Computed values

[r2SCAN] Al1 Sb2 Ti6 [P-62m, #189]: mean atomic volume = 18.3 Å³ per atom
[r²SCAN+rVV10] Ba1 Mg1 Pd1 Sr1 [R3m, #160]: magnitude of e²qQ/h at the Sr site = 3.77 MHz, highest zero-field quadrupole resonance frequency of the Sr nuclei = 0.629 MHz, principal component of the electric field gradient at the magnesium site = 1.94 ×10²¹ V/m², η of the EFG at Mg = 0.00, magnitude of e²qQ/h at the Mg site = 9.35 MHz, highest zero-field quadrupole resonance frequency of the Mg nuclei = 2.80 MHz
[r2SCAN] Ge1 Nb1 Ni1 [Pnma, #62]: elastic constant C44 = 115 GPa, elastic constant C55 = 58.8 GPa, elastic constant C66 = 85.0 GPa
[r2SCAN] Ge5 La8 S1 [I-4, #82]: Ge 4p orbital occupancy per atom = 3.0, barycentre of the filled part of the Ge 4p band referenced to the Fermi energy = -1.65 eV, S 3p orbital occupancy per atom = 4.6, barycentre of the filled part of the S 3p band referenced to the Fermi energy = -4.45 eV
[r²SCAN+rVV10] As1 H4 N1 O2 [P2₁/c, #14]: slope of Eg versus pressure = 14.0 meV/GPa, theoretical ∂Eg/∂(ln V) = -0.31 eV, theoretical dE_g^dir/d ln V = 0.53 eV, bulk modulus B = 22.0 GPa
[r²SCAN+U] Ce1 Cs2 Cu3 F12 [R-3m, #166]: absolute difference between majority- and minority-spin VBM energies = 0.08 eV, width of the fully spin-polarized energy window above the CBM = 0.00 eV
[r²SCAN+U] Ba2 Cu3 O6 Sm1 [P4/mmm, #123]: O 2p orbital occupancy per atom = 5.2, occupied O 2p band center relative to the valence band maximum = -2.62 eV
[HSE06] Sn2VF6 [C2/c]: theoretical minimum direct energy gap = 2.64 eV, theoretical E_gap with SO coupling = 2.57 eV